Co occupying Al sites at the coincidence-lattice interface of Al₃Sc(111) against N-terminated TiN(111) (on the highest-compression Al site, 1 solute per 0.87 nm², 1:4 surface-cell ratio, 0° in-plane rotation, TiN under -3.4% and -3.4% strain) was studied in r²SCAN (remark: not checked against measurements; an idealized interface, with no sites tried inside the TiN), where its segregation energy relative to a substitutional site in bulk Al₃Sc (negative = favorable segregation) equals 0.27 eV.
Within PBEsol, the Mo atom occupying one Al site at a Σ11 (113)/[1-10] symmetric tilt grain boundary in Cu3Au-type Al₃Sc (1 solute atom per 1.11 nm²) (remark: not checked against measurements) is found to have a minimum segregation energy over all sites, relative to a substitutional site in bulk Al₃Sc (negative if bound) of -0.08 eV.